Calculated properties

[r2SCAN ΔSCF on r2SCAN+rVV10 geometries] pristine (-111) facet of m-HfO2, Cl atom (bonded to Zr, and to 2 Hf of the surface) of intact adsorbed ZrCl4, coverage 0.76 per nm² (remark: not checked against measurements; partly dissociated, with a bond stretched by over 18%): Cl 2p3/2 core-level shift with respect to Zr-bound Cl in gaseous ZrCl4 = -2.24 eV, Cl 2p3/2 XPS shift due to initial-state effects, relative to Zr-bound Cl in ZrCl4 vapor = -0.90 eV, electronic relaxation part of the chlorine 2p3/2 XPS shift, referenced to Cl attached to Zr in ZrCl4 vapour = -1.34 eV
[r2SCAN with spin–orbit coupling] tetragonal HfCo2Si2 in I4/mmm, r2SCAN structure: vF (Fermi-surface average) = 5.23 ×10⁵ m/s